Computed values

Ta36Os8C35 (space group P-3), no spin; DFT-r2SCAN; bulk modulus: 336 GPa
XA-type AlFeV2; DFT-r2SCAN; bulk modulus: 139 GPa
CuNi4O5 (space group C2/m); r2SCAN+U; bulk modulus: 206 GPa
Ag2FeGaTe4 (space group P-4m2); r2SCAN+rVV10; bulk modulus: 50 GPa
Fe2Ga3LiRh4Ti2 (space group P-3m1); DFT-PBEsol; bulk modulus: 200 GPa
Ir3Na4O8 (space group P4132); DFT-r2SCAN; bulk modulus: 83 GPa
Ag2BeSnSe4 (space group I-4); r2SCAN+rVV10; bulk modulus: 59 GPa
CuFeO5Sc2 (space group P-6m2); DFT-r2SCAN; bulk modulus: 174 GPa